Computed values

PBEsol+D3 gives a neutral Al vacancy in Al3GaAs4 (space group P-43m) (32-atom cell) (remark: doubtful: the moment doesn't fit the electron count, so bands are partly filled on this k-mesh) a net spin moment of the cell of 1.786 μB and a largest spin moment on one atom of 0.119 μB.

PBE+D3 gives Al substituting for Si in alpha-quartz SiO2 (space group P3221) (1 in 9) a net spin moment of the cell of 1 μB and a largest spin moment on one atom of 0.224 μB.

RPBE predicts that a neutral aluminum vacancy defect (Vac_Al) (site 2 of 2) in Al₂InP₃ (space group P3m1) (periodic cell with 24 atoms) (remark: doubtful: the moment doesn't fit the electron count, so bands are partly filled on this k-mesh) has a net spin moment of the cell of 1.111 μB and a largest spin moment on one atom of 0.352 μB.

PBE gives Zn substituting for Ga in In2GaAlO6 (space group P-6m2) (1 in 4) a net spin moment of the cell of 0.945 μB and a largest spin moment on one atom of 0.150 μB.

PBEsol predicts that nitrogen-site silicon (Si_N) in ordered Ga₀.₂₅Al₀.₇₅N (space group P-43m) (substituted fraction x = 1/16) has a net spin moment of the cell of 1 μB and a largest spin moment on one atom of 0.195 μB.

PBEsol gives a neutral Ga vacancy in Ga2AlN3 (space group Imm2) (30-atom cell) a net spin moment of the cell of 3 μB and a largest spin moment on one atom of 0.428 μB.

PBE gives germanium-site indium (In_Ge) (site 1 of 2) in ZrHfGe₂O₈ (space group I-4) (substituted fraction x = 1/4) (remark: doubtful) a net spin moment of the cell of 1 μB.

PBEsol gives a neutral gallium vacancy defect (Vac_Ga) in ordered In₀.₅Ga₀.₅N (space group R3m) (periodic cell with 28 atoms) (remark: doubtful: the moment doesn't fit the electron count, so bands are partly filled on this k-mesh) a net spin moment of the cell of 2.887 μB and a largest spin moment on one atom of 0.396 μB.

r²SCAN predicts that a substitutional antimony dopant (Sb_S) in sulphur (space group P3₁21) (substituted fraction x = 1/27) has a net spin moment of the cell of 1 μB and a largest spin moment on one atom of 0.338 μB.

LDA predicts that nitrogen-site carbon (C_N) in cubic antiperovskite Ba₃NBi (dopant: C, 25%) (remark: doubtful: the moment doesn't fit the electron count, so bands are partly filled on this k-mesh) has a net spin moment of the cell of 0.852 μB and a largest spin moment on one atom of 0.404 μB.

r²SCAN gives a neutral Ga vacancy (next to 2 As and 2 P) in Ga2Al3P3As2 (space group Cm) (30-atom cell) (remark: doubtful: the moment doesn't fit the electron count, so bands are partly filled on this k-mesh) a net spin moment of the cell of 2.687 μB and a largest spin moment on one atom of 0.209 μB.

MS2 gives a neutral Cu interstitial in wurtzite BP (space group P63mc) (36-atom cell) (remark: doubtful) a net spin moment of the cell of 0.168 μB and a largest spin moment on one atom of 0.020 μB.

r²SCAN+rVV10 predicts that a neutral zirconium vacancy defect (Vac_Zr) in ordered Hf₀.₅Zr₀.₅O₂ (space group P2₁/c) (periodic cell with 36 atoms) has a net spin moment of the cell of 3.997 μB and a largest spin moment on one atom of 0.516 μB.

r²SCAN predicts that Sn substituting for In (4-fold site) in InAlO3 (space group Cm) (25% Sn) (remark: doubtful: the moment doesn't fit the electron count, so bands are partly filled on this k-mesh) has a net spin moment of the cell of 0.532 μB and a largest spin moment on one atom of 0.147 μB.

PBEsol predicts that the neutral hydrogen interstitial (Hᵢ) in YbNaS₂ (space group R-3m) (periodic cell with 28 atoms) (remark: 4f levels left out; 4f moments left out) has a net spin moment of the cell of 1 μB and a largest spin moment on one atom of 0.166 μB.

PBEsol gives a neutral aluminum vacancy defect (Vac_Al) in AlBN₂ (space group Pm) (periodic cell with 32 atoms) a net spin moment of the cell of 1 μB and a largest spin moment on one atom of 0.191 μB.